Calculated properties

Zn vacancy in Zn4O(AsO4)2 (space group P21/c) (site 4e at 0.29 0.74 0.96) was studied in r2SCAN with HSE06 band edges, where its ZPL position for electron capture by a center of charge -1 equals 2.15 eV, its relaxation energy for electron capture in charge state -1 equals 0.64 eV, its average phonon energy for electron capture in charge state -1 equals 60 meV, its HR factor S, lower limit (e⁻ capture, charge state -1) equals 10.7, its classical nonradiative multiphonon (NMP) barrier for electron capture in charge state -1 equals 0.89 eV and its Eem (radiative e⁻ capture, initial charge -1) equals 1.51 eV.
Within r2SCAN+rVV10 with HSE06 band edges, a H interstitial (H(i)) in K2TeI6 (space group P21/c) (growth conditions most conducive to defect formation) is found to have a defect formation energy at mid-gap of 1.60 eV.